Simulation summary

crystal, case, functional, remark, result
amorphous Ga-Zn oxide (Ga:Zn = 1:2), "Zn atom (bonded to 4 O; 2.71 Å from the defect) at an O vacancy holding one H (charge -1; as H on metal; the missing O was bonded to 2 Ga and 1 Zn; nearest metals Zn at 1.8 Å, Ga at 1.9 Å, Ga at 2.1 Å, Zn at 2.7 Å and Ga at 3.4 Å)", HSE06 on r²SCAN geometries, "such values missed their lab check; a learned potential made the glass; metals trap two of the electrons, and in HSE06 such forms are almost never as stable as charge +1", ⁶⁷Zn C_Q -18.2 MHz
amorphous In-Zn-O with In:Zn = 1:2, "Zn atom (neighbours O at 2.06, 2.08, 2.10 and 2.12 Å; H at 1.72 Å; nearest metal Zn at 2.93 Å; 1.72 Å from the defect) at an O vacancy with one H 2.9 Å away (charge -1; as H on metal; the missing O was bonded to 4 Zn; the metals nearest to the vacant site are Zn at 1.5 Å, Zn at 1.6 Å, Zn at 1.8 Å, Zn at 2.3 Å and Zn at 3.2 Å)", LAK on r²SCAN geometries, "such values missed their lab check; a learned potential made the glass; it may ionize in a larger cell; metals trap two of the electrons, and in HSE06 such forms are almost never as stable as charge +1", ⁶⁷Zn C_Q -12.9 MHz; ηQ 0.29
amorphous oxide with a metal composition of In:Ga:Zn = 1:3:6, "Zn atom (bonded to 4 O at 1.89 to 2.10 Å) (the lower in coupling of 2 such), defect-free, melt-quenched sample 8", LAK on r²SCAN geometries, such values missed their lab check; a learned potential made the glass, ⁶⁷Zn C_Q -19.1 MHz
amorphous In-Ga-Zn oxide (In:Ga:Zn = 1:4:1), "Zn atom (bonded to 4 O; to 5 O without the defect; 2.39 Å from the defect) at an O vacancy (charge +2; the missing O was bonded to 2 Ga and 1 Zn; nearest metals Ga at 2.3 Å, Zn at 2.4 Å, Ga at 2.6 Å, Ga at 3.5 Å and Ga at 3.6 Å)", LAK on r²SCAN geometries, such values missed their lab check; a learned potential made the glass, ⁶⁷Zn C_Q 33.7 MHz
amorphous In-Zn-O with In:Zn = 1:5, "Zn atom (bonded to 4 O; 3.37 Å from the defect) at an O vacancy with one H 2.7 Å away (charge -1; as H on metal; the missing O was bonded to 4 Zn; the metals nearest to the vacant site are Zn at 1.6 Å, Zn at 1.7 Å, Zn at 1.7 Å, Zn at 2.8 Å and Zn at 3.1 Å)", LAK on r²SCAN geometries, "such values missed their lab check; a learned potential made the glass; metals trap two of the electrons, and in HSE06 such forms are almost never as stable as charge +1", ⁶⁷Zn C_Q -17.7 MHz
amorphous In-Ga-Zn oxide (In:Ga:Zn = 2:1:2), "Zn atom (bonded to 5 O; 3.52 Å from the defect) at interstitial H (charge +1; as a hydroxyl; nearest metals Ga at 2.4 Å, Zn at 2.4 Å, Ga at 2.9 Å, Zn at 3.0 Å and In at 3.3 Å)", LAK on r²SCAN geometries, such values missed their lab check; a learned potential made the glass, ⁶⁷Zn C_Q -14.5 MHz
amorphous Ga-Zn-O with Ga:Zn = 1:1, "Zn atom (bonded to 4 O; 3.95 Å from the defect) at interstitial H (charge -1; as H on metal; nearest metals Zn at 1.7 Å, Zn at 1.8 Å, Zn at 2.3 Å, Zn at 2.4 Å and Zn at 2.7 Å)", HSE06 on r²SCAN geometries, such values missed their lab check; a learned potential made the glass; usually not the lowest form at this charge; includes a lasting rearrangement of the glass, ⁶⁷Zn C_Q 22.1 MHz
amorphous oxide with a metal composition of In:Ga:Zn = 1:1:4, "Zn atom (bonded to 4 O; 3.63 Å from the defect) at an O vacancy with one H 2.9 Å away (charge -1; as H on metal; the missing O was bonded to 4 Zn; the metals nearest to the vacant site are Zn at 1.1 Å, Zn at 1.6 Å, Zn at 2.2 Å, Zn at 3.2 Å and Zn at 3.3 Å)", HSE06 on r²SCAN geometries, "such values missed their lab check; a learned potential made the glass; metals trap two of the electrons, and in HSE06 such forms are almost never as stable as charge +1; includes a lasting rearrangement of the glass", ⁶⁷Zn C_Q -21.7 MHz
amorphous In-Ga-Zn oxide (In:Ga:Zn = 1:1:2), "Zn atom (neighbours O at 1.97, 2.03, 2.03, 2.12 and 2.31 Å; nearest metal Zn at 2.99 Å; 2.79 Å from the defect) at an O vacancy (charge +2; the missing O was bonded to 4 In; nearest metals In at 2.3 Å, In at 2.4 Å, In at 2.4 Å, Zn at 2.8 Å and In at 3.3 Å)", LAK on r²SCAN geometries, such values missed their lab check; a learned potential made the glass; includes a lasting rearrangement of the glass, ⁶⁷Zn C_Q -15.7 MHz; ηQ 0.72
amorphous oxide with a metal composition of In:Ga:Zn = 5:1:3, "Zn atom (bonded to 4 O; to 5 O without the defect; 3.64 Å from the defect) at an O vacancy (charge +2; the missing O was bonded to 1 In, 1 Ga and 1 Zn; nearest metals Ga at 1.8 Å, Zn at 2.1 Å, In at 2.4 Å, Zn at 3.3 Å and In at 3.4 Å)", HSE06 on r²SCAN geometries, such values missed their lab check; a learned potential made the glass, ⁶⁷Zn C_Q 25.8 MHz
amorphous Ga-Zn oxide (Ga:Zn = 1:5), "Zn atom (bonded to 5 O; to 4 O without the defect; 2.35 Å from the defect) at interstitial H (charge -1; as a hydroxyl; nearest metals Zn at 2.3 Å, Zn at 2.3 Å, Zn at 2.4 Å, Zn at 2.4 Å and Zn at 2.5 Å)", HSE06 on r²SCAN geometries, "such values missed their lab check; a learned potential made the glass; it may ionize in a larger cell; metals trap two of the electrons, and in HSE06 such forms are almost never as stable as charge +1; includes a lasting rearrangement of the glass", ⁶⁷Zn C_Q 12.4 MHz
amorphous In-Zn-O with In:Zn = 1:3, "Zn atom (bonded to 4 O; 3.67 Å from the defect) at an O vacancy (charge 0; the missing O was bonded to 2 In and 2 Zn; nearest metals Zn at 1.8 Å, In at 2.2 Å, In at 2.2 Å, Zn at 2.4 Å and Zn at 3.1 Å)", r2SCAN, such values missed their lab check; a learned potential made the glass; it may ionize in a larger cell, ⁶⁷Zn C_Q -19.1 MHz; ηQ 0.31
amorphous oxide with a metal composition of In:Ga:Zn = 2:1:3, "Zn atom (bonded to 5 O; 3.17 Å from the defect) at interstitial H (charge -1; as H on metal; nearest metals In at 1.8 Å, Ga at 1.9 Å, Zn at 2.5 Å, Zn at 3.2 Å and In at 3.3 Å)", r2SCAN, such values missed their lab check; a learned potential made the glass; usually not the lowest form at this charge; includes a lasting rearrangement of the glass, ⁶⁷Zn C_Q -25.0 MHz; ηQ 0.66